DFT results

molybdenum trioxide-II in P21/m, applied [100]–[010] shear of +4.5% by DFT-LDA (remark: doubtful) => electron effective mass 1.06 m0
CaSc2O4 (calcium scandate) in Pnma, external pressure of 20 GPa by HSE06 hybrid DFT => calculated direct gap E_g,dir 5.146 eV
Sn2CrTe2F2 in P-4m2, (001) in-plane biaxial strain of +4.5%, no out-of-plane cell relaxation by HSE06 hybrid DFT (remark: not the ground state) => magnetization M 0.00 μ_B/atom
NbWPt6 in P4/mmm by rev-vdW-DF2 => DOS near E_F (about ±0.2 eV) 1.498 states/eV per atom
CHN5O3 in Cc by r2SCAN+rVV10 (remark: doubtful) => reciprocal of the direction-averaged inverse hole effective mass 4.188 m0
RbMgAs in P4/nmm by DFT (PBEsol) => electron effective mass 0.13 m0
MnGeSe4 in P2/m, AFM, alternating (100) planes by r2SCAN+rVV10 => DOS near E_F (about ±0.4 eV) 0.289 states/eV per atom, maximum local spin moment 3.166 Bohr magnetons
Ca4Ti3O10 in I4/mmm, on the lattice of Ca4Zr3O10 by HSE06 hybrid DFT => calculated direct gap E_g,dir 3.512 eV
Nb3S4Se2 in P3m1 by r2SCAN-L => DOS near E_F (about ±0.2 eV) 0.947 states/eV per atom
NiAl3 (nickel trialuminide) in Pmmm, under biaxial strain of +0.8% in the (001) plane by EAM (force field) (remark: without LO-TO splitting) => highest-frequency Γ mode without LO–TO splitting 376 1/cm
PbCd2SnSe4 in Pmm2 by r2SCAN meta-GGA => calculated density 6.972 g/cm3, mean NN distance 2.858 Å
CrB2 (chromium diboride) in R-3m, under biaxial strain of +2.4% in the (10-10) plane by OFR2 => calculated band gap E_g 0.00 eV [experiment: unstrained CrB2 (P6/mmm): band gap 0 eV (a metal, no gap)]
L12 TaIr3 in Pm-3m by optB88-vdW => DOS near E_F (about ±0.2 eV) 0.383 states/eV per atom, average band velocity magnitude at E_F 5.961 10⁵ m/s
SrPtGe in P213 by AM05 => average volume per atom 23.8 Å3/atom
AuIn3As2Se2 in P-4m2 by HSE06 hybrid DFT (remark: doubtful: the k-mesh, or the interpolation on it, may be too coarse) => calculated direct gap E_g,dir 0.179 eV
Zr2Cr2CN3 in Imm2 by SevenNet-l3i5 (machine-learned potential) (remark: without LO-TO splitting) => highest-frequency Γ mode without LO–TO splitting 684 1/cm
HfNbMn2 in P4/mmm by DFT (PBEsol) => average volume per atom 14.4 Å3/atom
TeO2H2 in P4/mmm, same cell size and shape as TeO2F2 by PBEsol+D3(BJ) => calculated band gap E_g 0.98 eV
Zr4Ga3Al in Pmm2 by DFT (PBEsol) => E_f -0.62 eV atom⁻¹
InTlBr6 in R-3 by r2SCAN meta-GGA => average volume per atom 30.8 Å3/atom
BaSrAl4O8 in P-31m by SevenNet-l3i5 (machine-learned potential) => lowest Γ-point phonon frequency excluding acoustic modes (imaginary reported as negative) 80.71 1/cm
C8H6Te2 in P21/c by r2SCAN+D3(BJ) => calculated density 2.763 g/cm3, mean NN distance 1.242 Å, unit-cell parameter a 9.593 Å, b-axis length 5.874 Å, c-axis length 8.182 Å, interaxial angle β in the conventional cell 111.3 °
TiVGe2Si2 in F222 by DFT (PBEsol) (remark: without LO-TO splitting) => highest-frequency Γ mode without LO–TO splitting 423 1/cm
BaCaHf2O6 in Fm-3m by HSE06 hybrid DFT => electron effective mass 0.48 m0